First-principles data

C2H2* splitting into 2 CH* on Si-terminated Mo3Si(110) precovered with 11.8 N per nm², 1.35 nm² cell; rev-vdW-DF2 (remark: the layer has a lower arrangement that the search missed; the surface itself rearranges; the layer rearranges into a lower form than its reference; may include a further rebuilding of the surface); stretched C–C distance of the dissociating bond in the transition state 1.84 Å; imaginary frequency of the transition state (magnitude, rigid slab) 436 cm^-1; net Bader charge of the adsorbate at the transition state -1.91 e; zero-point energy correction to the forward activation energy -0.08 eV
the reaction cyclo[C(CH)CHCHCHCH]* → CHCHCHCHCCH* on Ir(100); rev-vdW-DF2; stretched C–C distance of the dissociating bond in the transition state 1.97 Å; imaginary frequency of the transition state (magnitude, rigid slab) 456 cm^-1; net Bader charge of the adsorbate at the transition state -0.49 e; zero-point energy correction to the forward activation energy -0.06 eV
elementary step C2H5* → CH3* + CH2* on RuAl(110) with mixed Al/Ru termination; rev-vdW-DF2; stretched C–C distance of the dissociating bond in the transition state 2.05 Å; imaginary frequency of the transition state (magnitude, rigid slab) 556 cm^-1; net Bader charge of the adsorbate at the transition state -0.61 e; zero-point energy correction to the forward activation energy -0.07 eV